When a substrate-free layer, 1.1 nm thick, parallel to the (100) plane of molybdenum [Im-3m] (7 atomic layers thick, top surface covered by an ordered hydrogen overlayer at 10.1 atoms nm⁻²) is calculated with r²SCAN, the DOS at EF per conductor atom is 0.823 states/(eV atom).

When an O atom (bonded to 2 Ga and 2 Zn at 1.93 to 2.16 Å) in InGaZnO₄ (amorphous, quench rate = 3 K/ps) (undefected host, quenched structure no. 2) is calculated with HSE06 on r2SCAN geometries (remark: such values missed their lab check; a learned potential made the glass), the electric quadrupole coupling constant C_Q of the O-17 nucleus is 3.49 MHz.